We ran HSE06 on MnFeNi4Cu2N2 in I4/mmm, tetragonal (remark: not the ground state) and found that its density of electronic states g(E) within roughly 0.4 eV on either side of the Fermi level is 0.149 states/eV per atom, its spin polarization near the Fermi level is -37.32 % and its maximum spin magnetic moment on a single atom is 3.724 μB.

When LuCuO2 in R-3m, rhombohedral (-1% (10-10) biaxial strain) is calculated with PBEsol, the V/N is 14.1 Å^3/atom.

We ran r2SCAN+rVV10 on Ti2Sn3S4Se6 in P3m1 and found that its ΔEf is -0.84 eV per atom.

When VAgSi2 in P4/mmm, tetragonal is calculated with PET-OMAD-S (machine-learned potential), the lowest optical-branch frequency at the BZ center (negative for an imaginary mode) is -72.82 cm-1.

We ran r2SCAN+rVV10 on Cd6SSeTe4 in P3m1, trigonal (remark: without LO-TO splitting) and found that its ω_max(Γ) is 198 cm-1.

When CsNiH in Cmcm, orthorhombic is calculated with r²SCAN, the density is 4.589 g/cm³, the average distance from each atom to its closest neighbor is 2.099 Å, the lattice parameter a is 6.105 Å, the lattice parameter c is 4.713 Å and the average Cs-site bond length (6 nearest neighbors) is 3.212 Å.

When BaAgAuGa2 in Imm2, orthorhombic is calculated with PBEsol, the longitudinal acoustic velocity (polycrystalline average) is 3.283 km/s, the shear sound speed (polycrystalline) is 1.525 km/s and the elastic Debye temperature θD is 181.2 K.

We ran HSE06 on V2Os in P-3m1, trigonal and found that its elastic modulus C33 is 470.2 GPa, its elastic modulus C44 is 172.9 GPa, its Poisson's ratio (Voigt–Reuss–Hill average) is 0.282, its longitudinal acoustic velocity (polycrystalline average) is 6.376 km/s, its shear sound speed (polycrystalline) is 3.512 km/s and its elastic Debye temperature θD is 493.5 K.